- gas-phase reaction GeMe3Cl → GeMe2Cl + Me: a collision-limit estimate on CCSD(T)//PBE0-D3(BJ) (remark: not checked against measurements) common logarithm of an upper bound on the high-pressure-limit rate constant in s⁻¹ at 200 °C -18.5, common logarithm of an upper bound on the high-pressure-limit rate constant in s⁻¹ at 300 °C -12.0, common logarithm of an upper bound on the high-pressure-limit rate constant in s⁻¹ at 400 °C -7.4
- gas-phase reaction BH2(iPr) → BH2 + iPr: a collision-limit estimate on PBE0-D3(BJ) (remark: not checked against measurements) common logarithm of an upper bound on the high-pressure-limit rate constant in s⁻¹ at 200 °C -24.9, common logarithm of an upper bound on the high-pressure-limit rate constant in s⁻¹ at 300 °C -17.3, common logarithm of an upper bound on the high-pressure-limit rate constant in s⁻¹ at 400 °C -11.9
- gas-phase reaction CoI(CO)4 → CoI(CO)3 + CO: a collision-limit estimate on ωB97M(2)//PBE0-D3(BJ) (remark: not checked against measurements; far from the other functionals; a ground state's spin is unsure) common logarithm of an upper bound on the high-pressure-limit rate constant in s⁻¹ at 200 °C -3.5, common logarithm of an upper bound on the high-pressure-limit rate constant in s⁻¹ at 300 °C 0.4, common logarithm of an upper bound on the high-pressure-limit rate constant in s⁻¹ at 400 °C 3.2
- the gas-phase reaction Ir(hfac)(CO)2 → Ir(hfac)(CO) + CO, hfac: hexafluoroacetylacetonato: a collision-limit estimate on PBE0-D3(BJ) (remark: not checked against measurements) common logarithm of an upper bound on the high-pressure-limit rate constant in s⁻¹ at 200 °C -14.9, common logarithm of an upper bound on the high-pressure-limit rate constant in s⁻¹ at 300 °C -9.0, common logarithm of an upper bound on the high-pressure-limit rate constant in s⁻¹ at 400 °C -5.0
- gas-phase reaction AsPhCl2 → AsCl2 + Ph: a collision-limit estimate on r2SCAN-D4//PBE0-D3(BJ) (remark: not checked against measurements) common logarithm of an upper bound on the high-pressure-limit rate constant in s⁻¹ at 200 °C -11.1, common logarithm of an upper bound on the high-pressure-limit rate constant in s⁻¹ at 300 °C -5.8, common logarithm of an upper bound on the high-pressure-limit rate constant in s⁻¹ at 400 °C -2.1
- gas-phase reaction Ru(dmpd)2 → Ru(dmpd) + dmpd, dmpd: 2,4-dimethylpentadienyl: a collision-limit estimate on PBE0-D3(BJ) (remark: not checked against measurements) common logarithm of an upper bound on the high-pressure-limit rate constant in s⁻¹ at 200 °C -26.9, common logarithm of an upper bound on the high-pressure-limit rate constant in s⁻¹ at 300 °C -18.3, common logarithm of an upper bound on the high-pressure-limit rate constant in s⁻¹ at 400 °C -12.3
- the gas-phase reaction Al(OH)2 → Al(OH) + OH: a collision-limit estimate on CCSD(T)//PBE0-D3(BJ) (remark: not checked against measurements) common logarithm of an upper bound on the high-pressure-limit rate constant in s⁻¹ at 200 °C -19.1, common logarithm of an upper bound on the high-pressure-limit rate constant in s⁻¹ at 300 °C -12.8, common logarithm of an upper bound on the high-pressure-limit rate constant in s⁻¹ at 400 °C -8.5
- gas-phase reaction Zr(NMe2)(OH)3 → Zr(OH)3 + NMe2: a collision-limit estimate on r2SCAN-D4//PBE0-D3(BJ) (remark: not checked against measurements) common logarithm of an upper bound on the high-pressure-limit rate constant in s⁻¹ at 200 °C -18.0, common logarithm of an upper bound on the high-pressure-limit rate constant in s⁻¹ at 300 °C -11.6, common logarithm of an upper bound on the high-pressure-limit rate constant in s⁻¹ at 400 °C -7.2
- gas-phase reaction SnMeCl3 → SnMeCl2 + Cl: a collision-limit estimate on ωB97M(2)//PBE0-D3(BJ) (remark: not checked against measurements) common logarithm of an upper bound on the high-pressure-limit rate constant in s⁻¹ at 200 °C -23.7, common logarithm of an upper bound on the high-pressure-limit rate constant in s⁻¹ at 300 °C -16.5, common logarithm of an upper bound on the high-pressure-limit rate constant in s⁻¹ at 400 °C -11.4
- the gas-phase reaction VCl3(NCO) → VCl3 + NCO: a collision-limit estimate on PBE0-D3(BJ) (remark: not checked against measurements) common logarithm of an upper bound on the high-pressure-limit rate constant in s⁻¹ at 200 °C -15.8, common logarithm of an upper bound on the high-pressure-limit rate constant in s⁻¹ at 300 °C -9.8, common logarithm of an upper bound on the high-pressure-limit rate constant in s⁻¹ at 400 °C -5.7
- gas-phase reaction SOCl2 → SOCl + Cl: a collision-limit estimate on r2SCAN-D4//PBE0-D3(BJ) (remark: not checked against measurements) common logarithm of an upper bound on the high-pressure-limit rate constant in s⁻¹ at 200 °C -7.5, common logarithm of an upper bound on the high-pressure-limit rate constant in s⁻¹ at 300 °C -3.2, common logarithm of an upper bound on the high-pressure-limit rate constant in s⁻¹ at 400 °C -0.3
- the gas-phase reaction B(NEtMe)3 → B(NEtMe)2 + NEtMe: a collision-limit estimate on ωB97M-V//PBE0-D3(BJ) (remark: not checked against measurements) common logarithm of an upper bound on the high-pressure-limit rate constant in s⁻¹ at 200 °C -29.3, common logarithm of an upper bound on the high-pressure-limit rate constant in s⁻¹ at 300 °C -20.5, common logarithm of an upper bound on the high-pressure-limit rate constant in s⁻¹ at 400 °C -14.3
- the gas-phase reaction TiCl3(O2CH) → TiCl3 + O2CH: a collision-limit estimate on r2SCAN-D4//PBE0-D3(BJ) (remark: not checked against measurements) common logarithm of an upper bound on the high-pressure-limit rate constant in s⁻¹ at 200 °C -22.6, common logarithm of an upper bound on the high-pressure-limit rate constant in s⁻¹ at 300 °C -15.3, common logarithm of an upper bound on the high-pressure-limit rate constant in s⁻¹ at 400 °C -10.2
- gas-phase reaction SnMe(NH2)3 → Sn(NH2)3 + Me: a collision-limit estimate on PBE0-D3(BJ) (remark: not checked against measurements) common logarithm of an upper bound on the high-pressure-limit rate constant in s⁻¹ at 200 °C -10.9, common logarithm of an upper bound on the high-pressure-limit rate constant in s⁻¹ at 300 °C -5.9, common logarithm of an upper bound on the high-pressure-limit rate constant in s⁻¹ at 400 °C -2.3
- gas-phase reaction AlCl2(NHEt) → AlCl2 + NHEt: a collision-limit estimate on ωB97M-V//PBE0-D3(BJ) (remark: not checked against measurements) common logarithm of an upper bound on the high-pressure-limit rate constant in s⁻¹ at 200 °C -27.4, common logarithm of an upper bound on the high-pressure-limit rate constant in s⁻¹ at 300 °C -19.3, common logarithm of an upper bound on the high-pressure-limit rate constant in s⁻¹ at 400 °C -13.6
- the gas-phase reaction Mo(O)H4 → Mo(O)H3 + H: a collision-limit estimate on r2SCAN-D4//PBE0-D3(BJ) (remark: not checked against measurements; a structure keeps a stray imaginary mode) common logarithm of an upper bound on the high-pressure-limit rate constant in s⁻¹ at 200 °C -11.2, common logarithm of an upper bound on the high-pressure-limit rate constant in s⁻¹ at 300 °C -6.2, common logarithm of an upper bound on the high-pressure-limit rate constant in s⁻¹ at 400 °C -2.7
- gas-phase reaction ZrCl3Br → ZrCl2Br + Cl: a collision-limit estimate on ωB97M(2)//PBE0-D3(BJ) (remark: not checked against measurements) common logarithm of an upper bound on the high-pressure-limit rate constant in s⁻¹ at 200 °C -34.9, common logarithm of an upper bound on the high-pressure-limit rate constant in s⁻¹ at 300 °C -25.8, common logarithm of an upper bound on the high-pressure-limit rate constant in s⁻¹ at 400 °C -19.4
- gas-phase reaction ZnMe(OMe) → ZnMe + OMe: a collision-limit estimate on PBE0-D3(BJ) (remark: not checked against measurements) common logarithm of an upper bound on the high-pressure-limit rate constant in s⁻¹ at 200 °C -19.9, common logarithm of an upper bound on the high-pressure-limit rate constant in s⁻¹ at 300 °C -13.3, common logarithm of an upper bound on the high-pressure-limit rate constant in s⁻¹ at 400 °C -8.7
- gas-phase reaction Ir(hfac)(C2H4)2 → Ir(hfac)(C2H4) + C2H4, hfac: hexafluoroacetylacetonato: a collision-limit estimate on ωB97M-V//PBE0-D3(BJ) (remark: not checked against measurements) common logarithm of an upper bound on the high-pressure-limit rate constant in s⁻¹ at 200 °C -5.7, common logarithm of an upper bound on the high-pressure-limit rate constant in s⁻¹ at 300 °C -1.3, common logarithm of an upper bound on the high-pressure-limit rate constant in s⁻¹ at 400 °C 1.7
- gas-phase reaction Os(PF3)4 → Os(PF3)3 + PF3: a collision-limit estimate on ωB97M(2)//PBE0-D3(BJ) (remark: not checked against measurements; a ground state's spin is unsure) common logarithm of an upper bound on the high-pressure-limit rate constant in s⁻¹ at 200 °C -5.3, common logarithm of an upper bound on the high-pressure-limit rate constant in s⁻¹ at 300 °C -1.0, common logarithm of an upper bound on the high-pressure-limit rate constant in s⁻¹ at 400 °C 2.1
- the gas-phase reaction Mo(NEtMe)5 → Mo(NEtMe)4 + NEtMe: a collision-limit estimate on ωB97M(2)//PBE0-D3(BJ) (remark: not checked against measurements) common logarithm of an upper bound on the high-pressure-limit rate constant in s⁻¹ at 200 °C 6.3, common logarithm of an upper bound on the high-pressure-limit rate constant in s⁻¹ at 300 °C 8.6, common logarithm of an upper bound on the high-pressure-limit rate constant in s⁻¹ at 400 °C 10.3
- gas-phase reaction ReCl6 → ReCl5 + Cl: a collision-limit estimate on r2SCAN-D4//PBE0-D3(BJ) (remark: not checked against measurements; spin-orbit coupling is treated only roughly) common logarithm of an upper bound on the high-pressure-limit rate constant in s⁻¹ at 200 °C -1.3, common logarithm of an upper bound on the high-pressure-limit rate constant in s⁻¹ at 300 °C 2.0, common logarithm of an upper bound on the high-pressure-limit rate constant in s⁻¹ at 400 °C 4.2
- the gas-phase reaction TiCl3(OEt) → TiCl3 + OEt: a collision-limit estimate on CCSD(T)//PBE0-D3(BJ) (remark: not checked against measurements) common logarithm of an upper bound on the high-pressure-limit rate constant in s⁻¹ at 200 °C -26.3, common logarithm of an upper bound on the high-pressure-limit rate constant in s⁻¹ at 300 °C -18.3, common logarithm of an upper bound on the high-pressure-limit rate constant in s⁻¹ at 400 °C -12.7
- gas-phase reaction Si(NCO)(OMe)3 → Si(OMe)3 + NCO: a collision-limit estimate on ωB97M-V//PBE0-D3(BJ) (remark: not checked against measurements) common logarithm of an upper bound on the high-pressure-limit rate constant in s⁻¹ at 200 °C -41.3, common logarithm of an upper bound on the high-pressure-limit rate constant in s⁻¹ at 300 °C -30.9, common logarithm of an upper bound on the high-pressure-limit rate constant in s⁻¹ at 400 °C -23.6
- gas-phase reaction Ta(NEt)Cl3 → Ta(NEt)Cl2 + Cl: a collision-limit estimate on ωB97M(2)//PBE0-D3(BJ) (remark: not checked against measurements) common logarithm of an upper bound on the high-pressure-limit rate constant in s⁻¹ at 200 °C -35.2, common logarithm of an upper bound on the high-pressure-limit rate constant in s⁻¹ at 300 °C -26.0, common logarithm of an upper bound on the high-pressure-limit rate constant in s⁻¹ at 400 °C -19.6
- the gas-phase reaction TaCl3(OH)2 → TaCl3(OH) + OH: a collision-limit estimate on r2SCAN-D4//PBE0-D3(BJ) (remark: not checked against measurements) common logarithm of an upper bound on the high-pressure-limit rate constant in s⁻¹ at 200 °C -29.7, common logarithm of an upper bound on the high-pressure-limit rate constant in s⁻¹ at 300 °C -21.3, common logarithm of an upper bound on the high-pressure-limit rate constant in s⁻¹ at 400 °C -15.4
- gas-phase reaction AlMe2(CF3) → AlMe2 + CF3: a collision-limit estimate on ωB97M-V//PBE0-D3(BJ) (remark: not checked against measurements) common logarithm of an upper bound on the high-pressure-limit rate constant in s⁻¹ at 200 °C -21.6, common logarithm of an upper bound on the high-pressure-limit rate constant in s⁻¹ at 300 °C -14.7, common logarithm of an upper bound on the high-pressure-limit rate constant in s⁻¹ at 400 °C -9.8
- the gas-phase reaction Ti(NHtBu)(NMe2)3 → Ti(NMe2)3 + NHtBu: a collision-limit estimate on ωB97M(2)//PBE0-D3(BJ) (remark: not checked against measurements) common logarithm of an upper bound on the high-pressure-limit rate constant in s⁻¹ at 200 °C -20.6, common logarithm of an upper bound on the high-pressure-limit rate constant in s⁻¹ at 300 °C -13.5, common logarithm of an upper bound on the high-pressure-limit rate constant in s⁻¹ at 400 °C -8.5
- gas-phase reaction YCl3(OMe2) → YCl3 + Me2O: a collision-limit estimate on CCSD(T)//PBE0-D3(BJ) (remark: not checked against measurements) common logarithm of an upper bound on the high-pressure-limit rate constant in s⁻¹ at 200 °C 1.6, common logarithm of an upper bound on the high-pressure-limit rate constant in s⁻¹ at 300 °C 4.3, common logarithm of an upper bound on the high-pressure-limit rate constant in s⁻¹ at 400 °C 6.3
- gas-phase reaction GaMe2Et → GaMeEt + Me: a collision-limit estimate on ωB97M(2)//PBE0-D3(BJ) (remark: not checked against measurements) common logarithm of an upper bound on the high-pressure-limit rate constant in s⁻¹ at 200 °C -17.4, common logarithm of an upper bound on the high-pressure-limit rate constant in s⁻¹ at 300 °C -11.2, common logarithm of an upper bound on the high-pressure-limit rate constant in s⁻¹ at 400 °C -6.9
- gas-phase reaction ZnMe(iPr) → ZnMe + iPr: a collision-limit estimate on CCSD(T)//PBE0-D3(BJ) (remark: not checked against measurements) common logarithm of an upper bound on the high-pressure-limit rate constant in s⁻¹ at 200 °C -12.1, common logarithm of an upper bound on the high-pressure-limit rate constant in s⁻¹ at 300 °C -6.8, common logarithm of an upper bound on the high-pressure-limit rate constant in s⁻¹ at 400 °C -3.0
- the gas-phase reaction WCl2(NMe2)4 → WCl2(NMe2)3 + NMe2: a collision-limit estimate on ωB97M(2)//PBE0-D3(BJ) (remark: not checked against measurements) common logarithm of an upper bound on the high-pressure-limit rate constant in s⁻¹ at 200 °C -2.8, common logarithm of an upper bound on the high-pressure-limit rate constant in s⁻¹ at 300 °C 1.2, common logarithm of an upper bound on the high-pressure-limit rate constant in s⁻¹ at 400 °C 3.9